Calculated properties

According to revPBE, the (001) surface of rock-salt LaAs in Fm-3m (15.3 Å film) (remark: doubtful: it includes the strain energy of another functional's geometry) has a surface energy of 0.5 J/m^2.